Within ωB97X-D3(BJ), gaseous RuEt(CO)2⁺ (singlet, cation of: dicarbonyl(ethyl)ruthenium) is found to have a net atomic charge of ruthenium in the Hirshfeld scheme of 0.56 e, a Hirshfeld fragment charge of C2H5 of 0.22 e and a net charge on each carbonyl ligand from Hirshfeld population analysis of 0.11 e.

The C_Si-V_Si complex in 4H-silicon carbide (P63mc) (4H polytype, charge -3, spin 1/2, on the hexagonal site of Si and the quasi-cubic site of Si, about Cs symmetry, nucleus: C with 1 C at 1.67 Å and 3 Si at 1.92 to 1.94 Å, 2.6 Å from the atom with the most spin, mean of 2 alike) was studied in PBEsol on HSE06 geometries, where its ¹³C Fermi contact term a equals 15.3 MHz, its axial component b of the carbon-13 hyperfine tensor (A∥ = a + 2b) equals 1.69 MHz and its spin-up minus spin-down electron count in the atom's Voronoi cell equals 0.014 electrons.

P_Ti in anatase titania (I41/amd) was studied in DD-RSH-CAM (remark: this method missed its lab check), where its most positive stable charge equals 1 e and its lower limit of the stable charge states equals 0.00 e.

Within RPBE, the Σ51 (551)[1-10] symmetric tilt grain boundary in fcc Cu (remark: the same calculation in r2SCAN missed its lab check) is found to have an EGB of 0.646 J/m^2.